Calculated properties

[HSE] BiSbSe3 (P21/c): computed min. direct gap = 1.33 eV, computed electronic band gap E_g with SOC included = 1.12 eV
[r²SCAN+rVV10] MgSiTe3 (P-1): heat of formation = -0.4 eV atom⁻¹